| formula | case | theory | result |
|---|---|---|---|
| the gas-phase abstraction CuCl + CH3 → Cu + CH3Cl | - | ωB97X-D3(BJ) | Cu-Cl distance (reacting bond in the first reactant) 2.08 Å; Cu-Cl Mayer bond order (reacting bond in the first reactant) 0.94; Hirshfeld charge on the Cu in the first reactant 0.42 e |
| gaseous CuCl(C2Me2) | name: (2-butyne)chlorocopper | ωB97X-D3(BJ) | Cu-Cl distance 2.099 Å; Cu-C distance (center to ligand) 2.038 Å; C2Me2-Cu-Cl angle 180 degrees |